Computed values

## Ga2Ni2NbTa (P-4m2, no. 115)
MGGAC results
calculated bandgap energy: 0.18 eV

## Sn2Co2Ba (I4/mmm, no. 139)
DFT-HSE06 results
remark: doubtful: the cell isn't fully relaxed
calculated bandgap energy: 0.00 eV